Computed values

- SmOs4B4 (space group P42/n): r²SCAN (remark: 4f levels left out) calculated bandgap energy 0.00 eV
- CaSn₂N₂ (space group #166): HSE06+D3 calculated bandgap energy 1.58 eV
- LiAlSiTe₄ (space group #6): HSE calculated bandgap energy 0.73 eV
- Nb₂O₃F₃ (space group #35): HSE calculated bandgap energy 1.57 eV